Calculated properties

Co(tmeda) adsorbed on Si-terminated CoSi2(111) precovered with 16.1 Si per nm², 1.12 nm² cell, tmeda: tetramethylethylenediamine | rev-vdW-DF2 | Bader net charge Q_ads: -0.31 e | ΔΦ_ads: -2.05 eV | top harmonic vibrational frequency of the adsorbed species: 3049 cm-1
O-covered Ir(111) (0.25 ML, fcc sites, 2×2), Cl atom (bonded to W; Cl-W 2.26 Å; one of 2 alike) of intact adsorbed WCl5, coverage 0.98 per nm² | RPBE ΔSCF on r2SCAN+rVV10 geometries (remark: its lab check passed, but had no case like this; a bond of the surface opens) | Cl 2p3/2 core-level binding energy relative to EF (calibrated against one experimental peak): 198.16 eV
rutile GeO₂ (#136), point defect N_{O}, charge -1 | PBEsol | smallest eigenvalue of the on-site force-constant matrix of N: 5.6 eV/Å² | middle eigenvalue of the on-site force-constant matrix of N: 30.5 eV/Å² | on-site spring constant k_max of nitrogen in the direction of greatest stiffness: 43.5 eV/Å²
orthorhombic ZrSi₂ (#63), point defect Cl_{Si}, the 4c Si site whose nearest neighbor is Si at 2.39 Å | r2SCAN + defect scattering theory (remark: not checked against measurements) | direction-averaged residual resistivity per atomic percent in the dilute limit: 26.1 μΩ cm per at.% | a-axis residual resistivity per atomic percent in the dilute limit: 17.9 μΩ cm per at.% | dilute-limit defect resistivity per at.% for current along b: 44.9 μΩ cm per at.% | residual resistivity increase per at.% of defects along [001], dilute limit: 15.4 μΩ cm per at.%